Simulation summary

A Mo interstitial defect in cubic BAs (space group #216) (neutral) was studied in r²SCAN + T-matrix (remark: not checked against measurements), where its lowest phonon scattering resonance frequency (sharp or broad) from phase-shift analysis equals 3.0 THz.